Simulation summary

Q: What does LDA give for tetragonal ZrRuNiSi$_{2}$ (I$\bar{4}$m2)?
A: The electronic density of states near the Fermi level (within about 0.2 eV) is 0.465 states/eV per atom.

Q: What does r²SCAN give for tetragonal Ti$_{4}$PtZn (P4/mmm)?
A: The electronic density of states near the Fermi level (within about 0.2 eV) is 0.630 states/eV per atom, the direction-averaged Drude plasma frequency is 3.977 eV, the in-plane Drude plasma frequency is 4.477 eV, the free-carrier plasma energy in the c direction is 2.713 eV, the ρ × λ (directional average) is 12.40 10⁻¹⁶ Ω m² and the ρλ perpendicular to the c-axis is 9.780 10⁻¹⁶ Ω m².

Task: estimate the HSE06 result for tetragonal ruthenium(IV) oxide (RuO$_{2}$) (P4$_{2}$/mnm) (+1.5% uniaxial strain along [100], other dimensions held).
Answer: electronic density of states near the Fermi level (within about 0.2 eV) 0.185 states/eV per atom, E$_{strain}$ 2.572 meV atom⁻¹ and applied uniaxial stress (σ > 0 for tension) 5.367 GPa

Task: estimate the GAM result for rhombohedral SiGe (R3).
Answer: electronic density of states near the Fermi level (within about 0.2 eV) 0.070 states/eV per atom

Task: estimate the HSE06 result for tetragonal Y$_{2}$CoZnC (P4/mmm).
Answer: electronic density of states near the Fermi level (within about 0.2 eV) 0.444 states/eV per atom

Q: What does LDA give for tetragonal Ni$_{2}$CuIn (I$\bar{4}$m2)?
A: The electronic density of states near the Fermi level (within about 0.2 eV) is 0.536 states/eV per atom and the mean Fermi velocity ⟨v$_{F}$⟩ is 5.233 10⁵ m/s.

Task: estimate the r²SCAN+rVV10 result for tetragonal Cr$_{6}$AlSi (P4/mmm) (remark: doubtful).
Answer: electronic density of states near the Fermi level (within about 0.2 eV) 0.453 states/eV per atom, electron spin polarization in an energy window around E$_{F}$ -98.67 % and maximum local spin moment 2.363 Bohr magnetons

Q: What does PBEsol+SOC give for BaIrGe2 (R-3m)?
A: The electronic density of states near the Fermi level (within about 0.2 eV) is 0.612 states/eV per atom.

Task: estimate the TASK result for rhombohedral In$_{4}$N$_{3}$Sb (R3m).
Answer: electronic density of states near the Fermi level (within about 0.2 eV) 0.145 states/eV per atom

Task: estimate the optB88-vdW result for cubic VRh$_{3}$ (Pm$\bar{3}$m) (+2.4% uniaxial strain along [001], other dimensions held).
Answer: electronic density of states near the Fermi level (within about 0.2 eV) 0.672 states/eV per atom, mean Fermi velocity ⟨v$_{F}$⟩ 4.530 10⁵ m/s, E$_{strain}$ 9.421 meV atom⁻¹ and applied uniaxial stress (σ > 0 for tension) 9.211 GPa

Task: estimate the GGA-PBEsol result for tetragonal Zr$_{2}$NbC$_{3}$ (I4/mmm).
Answer: electronic density of states near the Fermi level (within about 0.2 eV) 0.266 states/eV per atom, direction-averaged Drude plasma frequency 5.115 eV, in-plane Drude plasma frequency 5.013 eV, free-carrier plasma energy in the c direction 5.313 eV, ρ × λ (directional average) 12.92 10⁻¹⁶ Ω m² and ρλ perpendicular to the c-axis 13.38 10⁻¹⁶ Ω m²

Task: estimate the r²SCAN+SOC result for hexagonal Ti$_{2}$Sn (P6$_{3}$/mmc) (remark: doubtful: the average over energy may be far from the value at the Fermi level itself, and can even change the other way).
Answer: electronic density of states near the Fermi level (within about 0.2 eV) 0.472 states/eV per atom

Q: What does LDA give for Ta2Ru2NiCo3 (C2/m)?
A: The electronic density of states near the Fermi level (within about 0.2 eV) is 1.078 states/eV per atom.

Q: What does GGA-PBEsol give for tetragonal CaScSe$_{2}$ (P4/mmm)?
A: The electronic density of states near the Fermi level (within about 0.2 eV) is 0.405 states/eV per atom, the mean Fermi velocity ⟨v$_{F}$⟩ is 5.760 10⁵ m/s, the G$_{VRH}$ is 44.20 GPa, the Young's modulus (Voigt–Reuss–Hill average) is 109.2 GPa, the C$_{11}$ is 122.8 GPa and the C$_{12}$ is 66.84 GPa.

Q: What does WC+SOC give for tetragonal Ti$_{3}$Zn$_{2}$Ga (P4/mmm) (+0.75% biaxial strain in the (001) plane)?
A: The electronic density of states near the Fermi level (within about 0.2 eV) is 0.974 states/eV per atom.

Q: What does r²SCAN+SOC give for hexagonal VMo$_{3}$N$_{4}$ (P$\bar{6}$m2) (+1.2% shear strain between [0001] and [1-100])?
A: The electronic density of states near the Fermi level (within about 0.2 eV) is 0.348 states/eV per atom, the E$_{strain}$ is 1.049 meV atom⁻¹ and the stress in shear is 2.928 GPa.

Task: estimate the LDA result for AgO2 (Immm).
Answer: electronic density of states near the Fermi level (within about 0.2 eV) 0.990 states/eV per atom

Task: estimate the GGA-PBEsol result for orthorhombic Gd$_{2}$MnFe$_{2}$ (Immm) (at 5 GPa).
Answer: electronic density of states near the Fermi level (within about 0.2 eV) 1.053 states/eV per atom, electron spin polarization in an energy window around E$_{F}$ 1.47 % and maximum local spin moment 7.085 Bohr magnetons

Task: estimate the r²SCAN+SOC result for YHfAu4 (P4/mmm).
Answer: electronic density of states near the Fermi level (within about 0.2 eV) 0.263 states/eV per atom

Task: estimate the HSE06 result for rhombohedral MgZr$_{2}$N (R3m).
Answer: electronic density of states near the Fermi level (within about 0.2 eV) 0.446 states/eV per atom and mean Fermi velocity ⟨v$_{F}$⟩ 4.193 10⁵ m/s

Q: What does PBEsol+SOC give for Heusler ScPd$_{2}$In (Fm$\bar{3}$m)?
A: The electronic density of states near the Fermi level (within about 0.2 eV) is 0.506 states/eV per atom and the mean Fermi velocity ⟨v$_{F}$⟩ is 6.337 10⁵ m/s.

Q: What does LDA+SOC give for cubic ScTiMn$_{4}$ (F$\bar{4}$3m)?
A: The electronic density of states near the Fermi level (within about 0.2 eV) is 1.431 states/eV per atom, the maximum local spin moment is 0.375 Bohr magnetons and the largest magnitude of the atomic orbital moment μ$_{L}$ is 0.006 Bohr magnetons.

Task: estimate the HSE06 result for D019 WCo$_{3}$ (-3% uniaxial strain along [0001]).
Answer: electronic density of states near the Fermi level (within about 0.2 eV) 0.273 states/eV per atom, electron spin polarization in an energy window around E$_{F}$ -9.56 % and maximum local spin moment 1.128 Bohr magnetons

Q: What does HISS give for tetragonal ZnNi$_{4}$AlP (P4/mmm)?
A: The electronic density of states near the Fermi level (within about 0.2 eV) is 0.486 states/eV per atom.

Task: estimate the HISS result for tetragonal PtZn$_{3}$ (P4/mmm).
Answer: electronic density of states near the Fermi level (within about 0.2 eV) 0.211 states/eV per atom, mean Fermi velocity ⟨v$_{F}$⟩ 11.92 10⁵ m/s, C$_{11}$ 160.5 GPa, C$_{12}$ 80.49 GPa, C$_{13}$ 107.6 GPa and C$_{33}$ 84.28 GPa

Task: estimate the HSE06 result for Ba2IrCu (R3m).
Answer: electronic density of states near the Fermi level (within about 0.2 eV) 0.361 states/eV per atom

Q: What does vdW-DF3-opt1 give for tetragonal HfZrRu$_{2}$Sb$_{2}$ (P$\bar{4}$m2) (+1.2% uniaxial strain along [110])?
A: The electronic density of states near the Fermi level (within about 0.2 eV) is 1.319 states/eV per atom, the E$_{strain}$ is 1.278 meV atom⁻¹ and the applied uniaxial stress (σ > 0 for tension) is 1.739 GPa.

Q: What does optB88-vdW+SOC give for tetragonal Y$_{3}$Fe$_{2}$Zn (P4/mmm)?
A: The electronic density of states near the Fermi level (within about 0.2 eV) is 1.460 states/eV per atom, the maximum local spin moment is 1.465 Bohr magnetons and the largest magnitude of the atomic orbital moment μ$_{L}$ is 0.079 Bohr magnetons.

Q: What does GGA-PBEsol give for Fe2Si (P-3m1) (+0.75% shear strain between [0001] and [11-20])?
A: The electronic density of states near the Fermi level (within about 0.2 eV) is 0.573 states/eV per atom, the electron spin polarization in an energy window around E$_{F}$ is 54.40 %, the maximum local spin moment is 2.552 Bohr magnetons, the E$_{strain}$ is 0.228 meV atom⁻¹ and the stress in shear is 0.928 GPa.

Q: What does r²SCAN give for NbAg4 (I4/m) (on the lattice of NbPd4)?
A: The electronic density of states near the Fermi level (within about 0.2 eV) is 0.926 states/eV per atom.

Task: estimate the vdW-DF3-opt2 result for tetragonal Pb$_{4}$CGe$_{3}$ (P$\bar{4}$m2).
Answer: electronic density of states near the Fermi level (within about 0.2 eV) 0.258 states/eV per atom

Q: What does r²SCAN give for orthorhombic ZrNbSi (Ima2) (on the lattice of ZrWSi)?
A: The electronic density of states near the Fermi level (within about 0.2 eV) is 0.540 states/eV per atom, the direction-averaged Drude plasma frequency is 4.004 eV and the ρ × λ (directional average) is 14.00 10⁻¹⁶ Ω m².